Relaxed structures from a DFT study of an Al vacancy near the interface of pseudomorphic Al0.25Ga0.75N on GaN(0001)

They can include metastable forms and reference structures, such as a clean host or a free molecule. Learned potentials proposed many of the starting structures, and made any amorphous part.

A periodic cell (Al39Ga280N320, charge +1), relaxed in HSE06:
639
Lattice="12.7344 11.0283 0 -12.7344 11.0283 0 0 0 25.7721" pbc="T T T"
N -0.001 1.84 0.713
N -4.778 4.594 0.713
N -1.591 4.594 0.713
N 1.589 4.594 0.714
N 4.777 4.594 0.712
N -6.368 7.352 0.669
N -3.185 7.354 0.713
N -0.001 7.352 0.669
N 3.182 7.354 0.714
N 6.366 7.352 0.67
N -11.142 10.108 0.713
N -7.962 10.108 0.714
N -4.775 10.108 0.714
N -1.595 10.108 0.713
N 1.592 10.108 0.713
N 4.772 10.108 0.713
N 7.96 10.108 0.713
N 11.14 10.108 0.713
N -9.552 12.866 0.67
N -6.368 12.869 0.713
N -3.185 12.866 0.67
N -0.001 12.869 0.714
N 3.182 12.866 0.668
N 6.366 12.869 0.713
N 9.55 12.866 0.668
N -4.779 15.622 0.713
N -1.591 15.623 0.714
N 1.589 15.622 0.713
N 4.776 15.622 0.713
N -3.185 18.383 0.714
N -0.001 18.381 0.669
N 3.182 18.383 0.713
Ga -3.185 3.671 1.337
Ga 3.182 3.671 1.338
Ga -4.781 6.436 1.337
Ga -1.588 6.436 1.337
Ga 1.585 6.436 1.338
Ga 4.779 6.436 1.338
Ga -6.368 9.184 1.338
Ga -0.001 9.185 1.338
Ga 6.366 9.186 1.338
Ga -11.14 11.95 1.338
Ga -7.965 11.95 1.338
Ga -4.772 11.95 1.338
Ga -1.597 11.95 1.339
Ga 1.596 11.95 1.338
Ga 4.77 11.951 1.337
Ga 7.963 11.951 1.337
Ga 11.136 11.95 1.337
Ga -3.185 14.699 1.338
Ga 3.183 14.699 1.337
Ga -4.781 17.465 1.338
Ga -1.588 17.465 1.339
Ga 1.586 17.464 1.338
Ga 4.779 17.464 1.337
Ga -0.001 20.213 1.338
Ga -0.002 3.676 1.351
Ga -9.552 9.19 1.351
Ga -3.184 9.189 1.351
Ga 3.182 9.191 1.351
Ga 9.55 9.191 1.351
Ga -6.368 14.704 1.352
Ga 0 14.704 1.351
Ga 6.366 14.705 1.35
N -3.185 3.674 3.294
N -0.001 3.676 3.302
N 3.183 3.674 3.294
N -4.778 6.434 3.294
N -1.591 6.434 3.294
N 1.589 6.434 3.294
N 4.776 6.434 3.294
N -9.552 9.19 3.302
N -6.368 9.188 3.294
N -3.185 9.19 3.302
N -0.001 9.188 3.294
N 3.182 9.19 3.302
N 6.366 9.188 3.294
N 9.55 9.191 3.302
N -11.142 11.949 3.294
N -7.962 11.949 3.294
N -4.775 11.949 3.294
N -1.595 11.949 3.294
N 1.593 11.948 3.294
N 4.772 11.949 3.294
N 7.96 11.949 3.294
N 11.139 11.948 3.294
N -6.368 14.705 3.302
N -3.185 14.703 3.294
N -0.001 14.705 3.302
N 3.182 14.702 3.294
N 6.366 14.705 3.302
N -4.778 17.462 3.294
N -1.591 17.463 3.294
N 1.589 17.463 3.294
N 4.776 17.463 3.294
N -0.001 20.217 3.294
Ga -0.002 1.837 3.93
Ga -4.776 4.596 3.931
Ga -1.594 4.596 3.93
Ga 1.591 4.596 3.93
Ga 4.773 4.596 3.931
Ga -6.368 7.352 3.934
Ga -3.185 7.351 3.93
Ga -0.002 7.353 3.933
Ga 3.182 7.352 3.93
Ga 6.366 7.353 3.934
Ga -11.145 10.11 3.93
Ga -7.959 10.109 3.93
Ga -4.777 10.109 3.93
Ga -1.592 10.11 3.93
Ga 1.59 10.11 3.93
Ga 4.775 10.111 3.93
Ga 7.957 10.111 3.93
Ga 11.142 10.11 3.93
Ga -9.552 12.866 3.934
Ga -6.368 12.865 3.931
Ga -3.185 12.866 3.934
Ga -0.001 12.865 3.93
Ga 3.183 12.867 3.934
Ga 6.366 12.866 3.931
Ga 9.549 12.867 3.934
Ga -4.776 15.624 3.931
Ga -1.593 15.624 3.93
Ga 1.592 15.624 3.93
Ga 4.773 15.624 3.931
Ga -3.185 18.38 3.93
Ga -0.001 18.381 3.934
Ga 3.183 18.379 3.93
N -0.002 1.838 5.886
N -4.776 4.596 5.887
N -1.594 4.596 5.887
N 1.591 4.595 5.887
N 4.774 4.595 5.888
N -6.368 7.352 5.888
N -3.185 7.352 5.887
N -0.002 7.353 5.888
N 3.182 7.352 5.887
N 6.366 7.353 5.889
N -11.144 10.109 5.887
N -7.96 10.109 5.887
N -4.777 10.11 5.887
N -1.593 10.109 5.887
N 1.59 10.11 5.887
N 4.774 10.11 5.887
N 7.958 10.11 5.887
N 11.142 10.11 5.887
N -9.552 12.866 5.889
N -6.368 12.866 5.888
N -3.185 12.866 5.889
N -0.001 12.866 5.887
N 3.182 12.867 5.889
N 6.366 12.866 5.887
N 9.549 12.867 5.889
N -4.777 15.624 5.888
N -1.593 15.624 5.887
N 1.591 15.624 5.887
N 4.774 15.624 5.887
N -3.185 18.38 5.887
N -0.001 18.381 5.888
N 3.182 18.38 5.887
Ga -3.185 3.677 6.522
Ga -0.002 3.676 6.521
Ga 3.182 3.677 6.521
Ga -4.776 6.433 6.522
Ga -1.594 6.433 6.522
Ga 1.59 6.434 6.52
Ga 4.773 6.434 6.521
Ga -9.553 9.19 6.521
Ga -6.368 9.19 6.521
Ga -3.184 9.19 6.521
Ga -0.001 9.191 6.522
Ga 3.182 9.191 6.521
Ga 6.366 9.193 6.52
Ga 9.55 9.192 6.521
Ga -11.146 11.946 6.52
Ga -7.96 11.946 6.521
Ga -4.777 11.946 6.521
Ga -1.591 11.947 6.52
Ga 1.591 11.948 6.522
Ga 4.775 11.948 6.522
Ga 7.957 11.948 6.522
Ga 11.141 11.947 6.522
Ga -6.368 14.704 6.521
Ga -3.184 14.705 6.521
Ga 0 14.704 6.521
Ga 3.183 14.705 6.522
Ga 6.366 14.705 6.522
Ga -4.776 17.462 6.521
Ga -1.593 17.462 6.52
Ga 1.591 17.461 6.522
Ga 4.774 17.461 6.522
Ga -0.002 20.219 6.522
N -3.185 3.677 8.479
N -0.002 3.676 8.48
N 3.182 3.677 8.479
N -4.777 6.433 8.479
N -1.593 6.433 8.479
N 1.59 6.434 8.477
N 4.773 6.433 8.479
N -9.553 9.19 8.48
N -6.369 9.189 8.477
N -3.184 9.19 8.48
N -0.001 9.191 8.478
N 3.182 9.192 8.48
N 6.366 9.193 8.477
N 9.549 9.192 8.48
N -11.146 11.946 8.476
N -7.96 11.947 8.479
N -4.777 11.947 8.479
N -1.591 11.946 8.477
N 1.591 11.948 8.478
N 4.774 11.948 8.479
N 7.957 11.948 8.478
N 11.141 11.948 8.478
N -6.369 14.704 8.483
N -3.185 14.705 8.479
N 0 14.704 8.48
N 3.183 14.705 8.479
N 6.366 14.705 8.481
N -4.776 17.462 8.479
N -1.593 17.462 8.477
N 1.591 17.461 8.479
N 4.774 17.461 8.479
N -0.002 20.219 8.478
Ga -0.003 1.837 9.112
Ga -4.776 4.596 9.114
Ga -1.596 4.596 9.113
Ga 1.588 4.597 9.109
Ga 4.772 4.597 9.11
Ga -3.185 7.35 9.113
Ga -6.368 7.351 9.111
Ga -0.002 7.353 9.11
Ga 3.18 7.353 9.109
Ga 6.366 7.356 9.104
Ga -11.146 10.109 9.112
Ga -7.96 10.107 9.109
Ga -4.777 10.107 9.109
Ga -1.591 10.109 9.112
Ga 1.589 10.111 9.113
Ga 4.775 10.112 9.112
Ga 7.957 10.112 9.112
Ga 11.143 10.111 9.113
Ga -9.555 12.865 9.104
Ga -6.369 12.864 9.11
Ga -3.182 12.865 9.104
Ga 0 12.865 9.112
Ga 3.183 12.867 9.111
Ga 6.366 12.866 9.114
Ga 9.549 12.867 9.111
Ga -4.775 15.625 9.11
Ga -1.591 15.625 9.109
Ga 1.593 15.624 9.113
Ga 4.773 15.624 9.114
Ga -3.182 18.382 9.109
Ga 0 18.381 9.11
Ga 3.182 18.378 9.113
N -0.002 1.836 11.071
N -4.775 4.597 11.072
N -1.597 4.597 11.071
N 1.589 4.598 11.068
N 4.771 4.597 11.076
N -3.185 7.348 11.072
N -6.369 7.352 11.067
N -0.002 7.352 11.066
N 3.179 7.353 11.068
N 6.366 7.358 11.059
N -11.147 10.11 11.071
N -7.959 10.107 11.069
N -4.779 10.107 11.069
N -1.59 10.11 11.071
N 1.587 10.112 11.071
N 4.776 10.113 11.071
N 7.956 10.113 11.071
N 11.144 10.112 11.071
N -9.556 12.864 11.059
N -6.369 12.863 11.076
N -3.181 12.864 11.06
N -0.001 12.864 11.071
N 3.183 12.867 11.066
N 6.366 12.865 11.072
N 9.549 12.867 11.066
N -4.774 15.625 11.076
N -1.592 15.626 11.069
N 1.594 15.625 11.071
N 4.772 15.625 11.072
N -3.182 18.381 11.069
N -0.001 18.381 11.066
N 3.182 18.377 11.072
Ga -3.186 3.674 11.707
Ga -0.005 3.676 11.693
Ga 3.172 3.67 11.691
Ga -4.779 6.434 11.708
Ga -1.592 6.434 11.707
Ga 1.587 6.436 11.704
Ga 4.775 6.445 11.691
Ga -9.554 9.187 11.694
Ga -6.369 9.186 11.706
Ga -3.183 9.187 11.694
Ga 0 9.188 11.707
Ga 3.182 9.194 11.694
Ga 6.366 9.194 11.705
Ga 9.55 9.194 11.694
Ga -11.146 11.946 11.704
Ga -7.971 11.942 11.692
Ga -4.767 11.942 11.693
Ga -1.591 11.946 11.705
Ga 1.594 11.95 11.707
Ga 11.138 11.95 11.707
Ga 4.772 11.951 11.707
Ga 7.959 11.951 11.707
Ga -6.369 14.705 11.682
Ga -3.176 14.698 11.692
Ga 0.002 14.704 11.694
Ga 3.184 14.703 11.708
Ga 6.366 14.705 11.697
Ga -4.778 17.473 11.692
Ga -1.59 17.464 11.705
Ga 1.589 17.462 11.707
Ga 4.776 17.462 11.708
Ga -0.002 20.216 11.707
N -0.004 3.675 13.644
N -9.555 9.188 13.644
N -3.182 9.188 13.645
N 3.182 9.194 13.644
N 9.549 9.194 13.644
N 0.001 14.704 13.644
N 6.366 14.706 13.646
N -3.186 3.642 13.669
N 3.174 3.635 13.655
N -1.562 6.45 13.669
N 1.562 6.45 13.67
N -4.807 6.451 13.67
N 4.806 6.462 13.655
N -6.369 9.157 13.67
N 0.001 9.155 13.67
N 6.366 9.16 13.67
N -11.117 11.963 13.669
N -8 11.961 13.656
N -4.738 11.961 13.657
N -1.62 11.963 13.67
N 1.622 11.966 13.669
N 4.744 11.967 13.67
N 7.987 11.967 13.67
N 11.11 11.966 13.669
N -6.369 14.705 13.666
N -3.178 14.664 13.656
N 3.183 14.67 13.669
N -4.809 17.489 13.656
N -1.565 17.478 13.67
N 1.559 17.478 13.669
N 4.804 17.48 13.67
N -0.003 20.183 13.67
Ga 4.764 4.601 14.223
Ga -6.369 12.856 14.225
Ga -4.769 15.629 14.225
Ga -0.005 1.84 14.282
Ga -4.779 4.595 14.285
Ga -1.595 4.594 14.284
Ga 1.582 4.594 14.277
Al -6.369 7.35 14.271
Ga -3.184 7.351 14.284
Al -0.002 7.352 14.27
Ga 3.179 7.361 14.277
Al 6.366 7.36 14.261
Ga -11.145 10.105 14.283
Ga -7.966 10.102 14.278
Ga -4.771 10.102 14.278
Ga -1.592 10.105 14.283
Ga 1.592 10.111 14.283
Ga 4.772 10.114 14.283
Ga 7.96 10.114 14.283
Ga 11.14 10.111 14.283
Al -9.559 12.863 14.261
Al -3.179 12.863 14.262
Ga 0.002 12.868 14.283
Al 3.183 12.868 14.271
Ga 6.366 12.871 14.285
Al 9.548 12.868 14.271
Ga -1.585 15.622 14.278
Ga 1.592 15.622 14.284
Ga 4.776 15.623 14.285
Ga -3.182 18.389 14.277
Al 0 18.38 14.27
Ga 3.181 18.379 14.284
N 4.535 4.733 16.15
N -0.005 1.874 16.242
N -4.809 4.578 16.242
N -1.571 4.577 16.241
N 1.535 4.58 16.239
N -6.369 7.349 16.168
N -3.182 7.379 16.242
N -0.003 7.352 16.167
N 3.168 7.409 16.239
N 6.366 7.365 16.166
N -11.116 10.087 16.242
N -8.002 10.067 16.24
N -4.736 10.068 16.24
N -1.621 10.088 16.242
N 1.617 10.099 16.241
N 4.742 10.098 16.242
N 7.99 10.098 16.242
N 11.115 10.099 16.241
N -6.37 12.59 16.154
N -9.562 12.86 16.166
N -3.175 12.861 16.167
N 0.002 12.902 16.242
N 3.183 12.868 16.168
N 6.366 12.904 16.243
N 9.549 12.868 16.168
N -1.538 15.608 16.24
N 1.568 15.605 16.241
N 4.806 15.606 16.242
N -4.539 15.763 16.154
N -3.17 18.438 16.24
N 0 18.38 16.167
N 3.179 18.407 16.242
Ga -3.191 3.669 16.847
Al -0.021 3.674 16.843
Ga -4.784 6.434 16.847
Ga -1.586 6.433 16.847
Ga 1.577 6.441 16.845
Al -9.564 9.173 16.843
Ga -6.369 9.172 16.846
Al -3.173 9.174 16.843
Ga 0.002 9.181 16.847
Al 3.176 9.209 16.843
Ga 6.366 9.206 16.848
Al 9.556 9.21 16.843
Ga -11.157 11.94 16.848
Ga -1.581 11.94 16.848
Ga 1.602 11.955 16.847
Ga 4.768 11.959 16.847
Ga 7.964 11.959 16.847
Ga 11.13 11.955 16.847
Al 0.018 14.702 16.843
Ga 3.188 14.697 16.847
Al 6.366 14.706 16.843
Ga -1.579 17.47 16.846
Ga 1.583 17.461 16.847
Ga 4.781 17.462 16.847
Ga -0.005 20.209 16.847
Ga 3.114 3.633 16.87
Ga 4.776 6.515 16.87
Ga -8.032 11.906 16.872
Ga -4.706 11.908 16.872
Ga -3.116 14.662 16.872
Ga -4.778 17.544 16.871
N -0.006 3.675 18.735
N -9.557 9.186 18.735
N -3.18 9.186 18.735
N 3.182 9.196 18.735
N 9.55 9.196 18.735
N 0.004 14.703 18.735
N 6.366 14.705 18.735
N -3.187 3.639 18.804
N 3.172 3.634 18.81
N -1.559 6.45 18.804
N -4.808 6.452 18.804
N 1.559 6.452 18.803
N 4.806 6.464 18.809
N -6.368 9.152 18.804
N 0.001 9.153 18.804
N 6.366 9.154 18.805
N -11.112 11.965 18.804
N -8.002 11.957 18.811
N -4.734 11.957 18.811
N -1.624 11.965 18.805
N 1.624 11.968 18.804
N 4.742 11.968 18.804
N 7.99 11.968 18.804
N 11.108 11.968 18.804
N -3.173 14.662 18.811
N 3.184 14.667 18.804
N -4.807 17.493 18.811
N -1.561 17.48 18.803
N 1.557 17.478 18.804
N 4.806 17.48 18.804
N -0.003 20.181 18.804
N -6.366 14.703 19.01
Ga -0.005 1.845 19.413
Ga -4.785 4.591 19.411
Ga -1.591 4.591 19.412
Ga 1.566 4.595 19.417
Ga 4.725 4.623 19.424
Al -6.368 7.348 19.409
Ga -3.183 7.354 19.412
Al -0.004 7.353 19.41
Ga 3.17 7.374 19.417
Al 6.366 7.363 19.424
Ga -11.14 10.102 19.413
Ga -7.973 10.086 19.417
Ga -4.764 10.086 19.417
Ga -1.597 10.102 19.413
Ga 1.596 10.11 19.412
Ga 4.767 10.111 19.413
Ga 7.965 10.111 19.413
Ga 11.136 10.11 19.413
Ga -6.368 12.807 19.426
Al -9.56 12.861 19.424
Al -3.176 12.861 19.425
Ga 0.003 12.874 19.413
Al 3.184 12.868 19.41
Ga 6.366 12.877 19.411
Al 9.548 12.868 19.41
Ga -1.567 15.624 19.417
Ga 1.59 15.619 19.413
Ga 4.782 15.619 19.411
Ga -4.725 15.653 19.427
Ga -3.172 18.403 19.417
Al 0.002 18.381 19.41
Ga 3.181 18.382 19.412
N -6.368 7.352 21.298
N -0.001 7.352 21.298
N 6.366 7.353 21.305
N -9.552 12.866 21.305
N -3.184 12.866 21.306
N 3.182 12.867 21.299
N 9.55 12.867 21.299
N -0.001 18.38 21.298
N -0.001 1.876 21.368
N -4.809 4.577 21.368
N -1.561 4.576 21.368
N 1.556 4.577 21.369
N 4.798 4.581 21.375
N -3.184 7.388 21.368
N 3.181 7.391 21.369
N -11.112 10.09 21.368
N -7.993 10.088 21.369
N -4.743 10.088 21.369
N -1.625 10.09 21.368
N 1.623 10.091 21.368
N 4.742 10.091 21.368
N 7.99 10.091 21.368
N 11.11 10.091 21.368
N -6.368 12.892 21.377
N -0.001 12.904 21.369
N 6.366 12.904 21.368
N -4.799 15.61 21.377
N -1.558 15.605 21.37
N 1.559 15.604 21.368
N 4.807 15.605 21.368
N -3.183 18.42 21.369
N 3.182 18.417 21.368
Ga -3.186 3.667 21.974
Al -0.005 3.675 21.977
Ga 3.174 3.665 21.984
Ga -4.784 6.436 21.974
Ga -1.585 6.437 21.974
Ga 1.581 6.439 21.977
Ga 4.78 6.447 21.984
Al -9.554 9.187 21.977
Ga -6.368 9.178 21.977
Al -3.182 9.187 21.977
Ga 0 9.181 21.975
Al 3.182 9.194 21.977
Ga 6.366 9.187 21.978
Al 9.55 9.194 21.977
Ga -11.141 11.949 21.978
Ga -7.974 11.944 21.984
Ga -4.762 11.944 21.985
Ga -1.596 11.949 21.979
Ga 1.6 11.952 21.975
Ga 4.767 11.954 21.974
Ga 7.965 11.954 21.974
Ga 11.133 11.953 21.975
Al -6.368 14.704 21.97
Ga -3.175 14.693 21.985
Al 0.003 14.704 21.977
Ga 3.184 14.696 21.974
Al 6.366 14.705 21.974
Ga -4.781 17.475 21.984
Ga -1.583 17.468 21.977
Ga 1.583 17.465 21.975
Ga 4.782 17.465 21.974
Ga -0.002 20.209 21.975
N -3.185 3.637 23.929
N 3.182 3.636 23.933
N -0.001 3.676 23.868
N -4.811 6.453 23.929
N -1.558 6.453 23.929
N 1.557 6.453 23.93
N 4.808 6.454 23.933
N -9.552 9.19 23.868
N -6.368 9.151 23.93
N -3.184 9.19 23.868
N -0.001 9.151 23.929
N 3.183 9.19 23.868
N 6.366 9.151 23.931
N 9.55 9.191 23.868
N -11.11 11.967 23.931
N -7.995 11.966 23.933
N -4.742 11.966 23.933
N -1.627 11.967 23.931
N 1.625 11.967 23.929
N 4.74 11.967 23.929
N 7.992 11.967 23.929
N 11.107 11.967 23.929
N -6.368 14.704 23.861
N -3.184 14.665 23.933
N -0.001 14.704 23.868
N 3.182 14.665 23.929
N 6.366 14.704 23.867
N -4.81 17.482 23.933
N -1.559 17.481 23.93
N 1.556 17.481 23.929
N 4.809 17.481 23.929
N -0.001 20.179 23.929
Ga -0.002 1.843 24.535
Ga -4.781 4.592 24.533
Ga -1.589 4.593 24.534
Ga 1.584 4.593 24.536
Ga 4.779 4.592 24.535
Al -6.368 7.351 24.543
Ga -3.185 7.356 24.534
Al -0.002 7.352 24.543
Ga 3.181 7.359 24.536
Al 6.366 7.354 24.546
Ga -11.14 10.106 24.535
Ga -7.965 10.104 24.537
Ga -4.772 10.104 24.537
Ga -1.597 10.106 24.535
Ga 1.595 10.107 24.534
Ga 4.769 10.108 24.535
Ga 7.963 10.108 24.535
Ga 11.137 10.108 24.534
Al -9.553 12.865 24.546
Ga -6.368 12.872 24.535
Al -3.183 12.865 24.546
Ga 0 12.871 24.535
Al 3.183 12.867 24.542
Ga 6.366 12.872 24.533
Al 9.549 12.867 24.542
Ga -4.781 15.621 24.535
Ga -1.586 15.622 24.537
Ga 1.587 15.621 24.534
Ga 4.779 15.621 24.533
Ga -3.183 18.388 24.537
Al 0 18.381 24.543
Ga 3.183 18.385 24.534
